{"compound": "Mg2SiO4", "space_group": "P-3m1", "system": "+1.5% biaxial strain in the (0001) plane", "method": "DFT-PBEsol", "energy relative to the unstrained cell [meV/atom]": 2.948, "mean in-plane stress, positive in tension [GPa]": 3.277}
{"compound": "Pb3O4", "space_group": "Pbam", "system": "+4.5% uniaxial strain along [010], other dimensions held", "method": "DFT-r2SCAN", "energy relative to the unstrained cell [meV/atom]": 9.367, "uniaxial stress, positive in tension [GPa]": 3.585}
{"compound": "TlSe-type InGaTe2", "space_group": "I4/mcm", "system": "-2% biaxial strain in the (110) plane", "method": "DFT-HSE06", "energy relative to the unstrained cell [meV/atom]": 4.725, "mean in-plane stress, positive in tension [GPa]": -1.227}
{"compound": "zinc-blende GaN", "space_group": "F-43m", "system": "+2.25% uniaxial strain along [111], other dimensions held", "method": "DFT-PBEsol", "energy relative to the unstrained cell [meV/atom]": 6.688, "uniaxial stress, positive in tension [GPa]": 8.401}
{"compound": "ZrHf2S2Se4", "space_group": "C2/m", "system": "-1% biaxial strain in the (001) plane", "method": "PET-OMat-S+D3(BJ) (machine-learned potential)", "energy relative to the unstrained cell [meV/atom]": 1.201, "mean in-plane stress, positive in tension [GPa]": -0.827}
{"compound": "SnPd2Lu", "space_group": "Fm-3m", "system": "+2.25% shear strain between [001] and [110]", "method": "MACE-MPA-0 (machine-learned potential)", "energy relative to the unstrained cell [meV/atom]": 1.472, "shear stress [GPa]": 1.128}
{"compound": "MoPt2-type Pt2V", "space_group": "Immm", "system": "-2.25% biaxial strain in the (010) plane", "method": "PET-OMAD-S (machine-learned potential)", "energy relative to the unstrained cell [meV/atom]": 15.30, "mean in-plane stress, positive in tension [GPa]": -8.127}
{"compound": "NbLi3O4", "space_group": "I4/mmm", "system": "-1.5% biaxial strain in the (110) plane", "method": "r2SCAN+D3(BJ)-ATM", "energy relative to the unstrained cell [meV/atom]": 3.260, "mean in-plane stress, positive in tension [GPa]": -4.040}
{"compound": "ordered CaS0.5Se0.5", "space_group": "R-3m", "system": "-1.5% biaxial strain in the (0001) plane", "method": "DFT-r2SCAN", "energy relative to the unstrained cell [meV/atom]": 4.080, "mean in-plane stress, positive in tension [GPa]": -1.730}
{"compound": "chalcopyrite ZnSiP2", "space_group": "I-42d", "system": "-1% biaxial strain in the (100) plane", "method": "PET-OMAD-S (machine-learned potential)", "energy relative to the unstrained cell [meV/atom]": 1.576, "mean in-plane stress, positive in tension [GPa]": -1.401}
{"compound": "Ta2O5", "space_group": "Cmmm", "system": "+3.6% biaxial strain in the (100) plane, other dimensions held", "method": "SevenNet-0 (machine-learned potential)", "energy relative to the unstrained cell [meV/atom]": 57.64, "mean in-plane stress, positive in tension [GPa]": 16.57}
{"compound": "Al6Si5", "space_group": "R-3c", "system": "-2.4% biaxial strain in the (0001) plane", "method": "r2SCAN+D3(BJ)-ATM", "energy relative to the unstrained cell [meV/atom]": 12.19, "mean in-plane stress, positive in tension [GPa]": -4.371}
{"compound": "ordered In0.25Al0.75As0.25Sb0.75", "space_group": "Cm", "system": "+3% biaxial strain in the (001) plane, other dimensions held", "method": "DFT-PBEsol", "energy relative to the unstrained cell [meV/atom]": 19.02, "mean in-plane stress, positive in tension [GPa]": 3.322}
{"compound": "CN", "space_group": "Pnnm", "system": "+1.6% biaxial strain in the (010) plane", "method": "MACE-MPA-0 (machine-learned potential)", "energy relative to the unstrained cell [meV/atom]": 8.059, "mean in-plane stress, positive in tension [GPa]": 12.62}
{"compound": "Pd3ScMg2", "space_group": "P4/mmm", "system": "-1.5% uniaxial strain along [110]", "method": "PET-OMAD-S (machine-learned potential)", "energy relative to the unstrained cell [meV/atom]": 0.710, "uniaxial stress, positive in tension [GPa]": -0.877}
{"compound": "Pb3SeTe2", "space_group": "Immm", "system": "-1% biaxial strain in the (001) plane", "method": "GFN1-xTB (tight binding)", "energy relative to the unstrained cell [meV/atom]": 3.262, "mean in-plane stress, positive in tension [GPa]": -1.843}
{"compound": "Al2B3N5", "space_group": "I-4m2", "system": "-2% biaxial strain in the (100) plane", "method": "DFT-r2SCAN", "energy relative to the unstrained cell [meV/atom]": 15.51, "mean in-plane stress, positive in tension [GPa]": -16.45}
{"compound": "full-Heusler AuBa2Sb", "system": "+1.5% biaxial strain in the (001) plane", "method": "DFT (LDA)", "energy relative to the unstrained cell [meV/atom]": 3.348, "mean in-plane stress, positive in tension [GPa]": 1.169}
{"compound": "Pb3Mg2S3Se2", "space_group": "R-3m", "system": "-2% biaxial strain in the (10-10) plane", "method": "DFT-PBEsol", "energy relative to the unstrained cell [meV/atom]": 6.146, "mean in-plane stress, positive in tension [GPa]": -2.129}
{"compound": "ordered Mg0.25Hg0.25Zn0.5S", "space_group": "R3m", "system": "+2.4% biaxial strain in the (0001) plane", "method": "DFT-r2SCAN", "energy relative to the unstrained cell [meV/atom]": 8.930, "mean in-plane stress, positive in tension [GPa]": 2.663}
{"compound": "GaGeTe", "space_group": "C2/m", "system": "+1.5% uniaxial strain along [100]", "method": "r2SCAN+rVV10", "energy relative to the unstrained cell [meV/atom]": 1.719, "uniaxial stress, positive in tension [GPa]": 1.324}
{"compound": "GaRuMg", "space_group": "Pmmm", "system": "+0.8% biaxial strain in the (100) plane", "method": "MACE-MPA-0 (machine-learned potential)", "energy relative to the unstrained cell [meV/atom]": 0.872, "mean in-plane stress, positive in tension [GPa]": 0.935}
{"compound": "Ga2SiS", "space_group": "I-42d", "system": "+2% uniaxial strain along [100], other dimensions held", "method": "r2SCAN+D4", "energy relative to the unstrained cell [meV/atom]": 2.792, "uniaxial stress, positive in tension [GPa]": 2.087}
{"compound": "Pt2CsFr3H4", "space_group": "Amm2", "system": "+3% biaxial strain in the (100) plane, other dimensions held", "method": "DFT-r2SCAN", "energy relative to the unstrained cell [meV/atom]": 4.810, "mean in-plane stress, positive in tension [GPa]": 0.854}
{"compound": "beta-TeO3", "system": "+1.6% biaxial strain in the (10-10) plane", "method": "DFT-r2SCAN", "energy relative to the unstrained cell [meV/atom]": 5.602, "mean in-plane stress, positive in tension [GPa]": 4.778}
{"compound": "Be", "space_group": "P63/mmc", "system": "+5.4% shear strain between [0001] and [11-20]", "method": "CHGNet 0.3.0 (machine-learned potential)", "energy relative to the unstrained cell [meV/atom]": 1.800, "shear stress [GPa]": 1.393}
{"compound": "Al3NPAs", "space_group": "P3m1", "system": "+2% uniaxial strain along [1-100], other dimensions held", "method": "DFT-PBEsol", "energy relative to the unstrained cell [meV/atom]": 2.630, "uniaxial stress, positive in tension [GPa]": 2.358}
{"compound": "YSeI", "space_group": "Pmmn", "system": "-1% biaxial strain in the (001) plane", "method": "r2SCAN+D3(BJ)", "energy relative to the unstrained cell [meV/atom]": 1.793, "mean in-plane stress, positive in tension [GPa]": -0.821}
{"compound": "wurtzite SiC", "system": "+1.5% shear strain between [1-100] and [11-20]", "method": "GFN1-xTB (tight binding)", "energy relative to the unstrained cell [meV/atom]": 1.091, "shear stress [GPa]": 2.059}
{"compound": "CuAu2Pt3", "space_group": "P-3m1", "system": "-0.5% uniaxial strain along [1-100]", "method": "SevenNet-l3i5 (machine-learned potential)", "energy relative to the unstrained cell [meV/atom]": 0.190, "uniaxial stress, positive in tension [GPa]": -0.754}
{"compound": "CdGeAsSb", "space_group": "Cc", "system": "+2% biaxial strain in the (100) plane", "method": "PBE0-1/3", "energy relative to the unstrained cell [meV/atom]": 8.486, "mean in-plane stress, positive in tension [GPa]": 2.344}
{"compound": "chalcopyrite GaCuS2", "space_group": "I-42d", "system": "-3% uniaxial strain along [110]", "method": "PET-OMat-S (machine-learned potential)", "energy relative to the unstrained cell [meV/atom]": 5.062, "uniaxial stress, positive in tension [GPa]": -2.895}